DFT results

compound	case	theory	remark	result
wurtzite-structure AlN with 16.7% of its cation sites occupied by Lu	ε = +2% (biaxial), (0001) film, Al40Lu8N48 SQS supercell, collective wurtzite-to-wurtzite inversion via the layered-hexagonal geometry	r²SCAN	not checked against measurements	switching barrier 257.9 meV per formula unit; energy of the reversed state relative to the start, with the dopants left in place 1.8 meV per formula unit; spontaneous polarization (half the charge switched along c) 111.2 μC/cm²
the aqueous equilibrium [VO2(H2O)4]⁺ + Cl⁻ + H⁺ ⇌ [VOCl(OH)(H2O)3]⁺ + H2O	-	ωB97M-V/SMD//B3LYP-D4 with no outer waters and a literature proton hydration energy	not checked against measurements, and ωB97M-V/SMD's mean absolute error on binding constants is 8.1 log units	log10 of the equilibrium constant at 25 °C 0.7; standard Gibbs energy of reaction at 25 °C -4.0 kJ/mol